{"formula": "gas-phase reaction Sn(tBu)(NMe2)3 + NH3 → Sn(tBu)(NH2)(NMe2)2 + HNMe2", "xc": "ωB97M-V//PBE0-D3(BJ)", "remark": "not checked against measurements", "reaction enthalpy at 298 K [kJ/mol]": -1.0, "Gibbs energy of reaction at 298 K and 1 bar [kJ/mol]": -11, "Gibbs energy of reaction at 500 K and 1 bar [kJ/mol]": -20, "Gibbs energy of reaction at 700 K and 1 bar [kJ/mol]": -28}
{"formula": "homogeneous gas-phase ligand metathesis NbCl5 + SiH3N(CH3)2 → Nb(N(CH3)2)Cl4 + SiH3Cl", "xc": "CCSD(T)//ωB97X-D3(BJ)", "remark": "not checked against measurements", "reaction enthalpy at 298 K [kJ/mol]": -53.0}
{"formula": "the gas-phase ligand exchange CrO2Cl2 + AlH3 → CrH(O)2Cl + AlH2Cl", "xc": "ωB97M-V//ωB97X-D3(BJ)", "remark": "not checked against measurements; a species has a lower, rearranged form", "reaction enthalpy at 298 K [kJ/mol]": -89.7, "Gibbs energy of reaction at 100 °C and 1 bar [kJ/mol]": -99.0, "Gibbs energy of reaction at 200 °C and 1 bar [kJ/mol]": -101.5, "Gibbs energy of reaction at 300 °C and 1 bar [kJ/mol]": -104.0, "Gibbs energy of reaction at 400 °C and 1 bar [kJ/mol]": -106.4}
{"formula": "the gas-phase reaction SiCl3(CH2CH2CH3) + Si(O)(OSiH3)3 → SiCl3(CH2CHCH3) + Si(OH)(OSiH3)3", "case": "second reactant: a molecular model of a non-bridging oxygen, which is an Si-O radical; surface modeled: silica", "xc": "r²SCAN-D4//ωB97X-D3(BJ)", "remark": "not checked against measurements", "reaction enthalpy at 298 K [kJ/mol]": -110.5}